Simulation summary

C7H6ClNO2 in P-1, No. 2, at 4.5 GPa | r2SCAN | effective mass of electrons: 4.03 mₑ
ZnAl2S2TeSe in P1, No. 1, on the lattice of ZnGa2S2TeSe | PBEsol | effective mass of electrons: 0.25 mₑ
Sr6TeS4Se in C2/m, No. 12, at 2 GPa | HSE06 (remark: doubtful) | effective mass of electrons: 0.39 mₑ
CH7F5N6O2S in P-1, No. 2, at 2 GPa | mBEEF | effective mass of electrons: 7.28 mₑ
Mo2S3Te, isolated sheet | PBEsol | effective mass of electrons: 0.60 mₑ
francium potassium niobium oxide FrK2NbO4 in I-42m, No. 121 | r2SCAN | effective mass of electrons: 0.52 mₑ
C10H9BrClNO2 in P21, No. 4, at 2 GPa | r2SCAN+rVV10+SOC | effective mass of electrons: 2.97 mₑ
Sr2LuO3F in P4/nmm, No. 129 | mBJ | effective mass of electrons: 0.60 mₑ
Ta3V3N10 in Amm2, +1% biaxial strain in the (001) plane | LAK (remark: doubtful) | effective mass of electrons: 1.15 mₑ
copper aluminum fluoride CuAlF4 in P-43m, No. 215, at 6 GPa | mBJ | effective mass of electrons: 0.64 mₑ
C26H18Se2 in P-1, No. 2, at 2 GPa | HSE06+D3(BJ) (remark: doubtful: the cell isn't fully relaxed) | effective mass of electrons: 5.25 mₑ
Pb4CdS5 in I4 | PBEsol | effective mass of electrons: 0.20 mₑ
KMg4PAs2 in P4/mmm, No. 123 | HSE06 | effective mass of electrons: 0.39 mₑ
nickel cobalt hafnium oxide NiCo2HfO6 in R3, No. 146, +2.4% biaxial strain in the (0001) plane | HISS | effective mass of electrons: 1.30 mₑ
cadmium hafnium oxide CdHfO3 in R-3, No. 148 | HLE17 | effective mass of electrons: 0.53 mₑ
Cd2Zn5S5Se2 in R3m, No. 160 | PBEsol | effective mass of electrons: 0.13 mₑ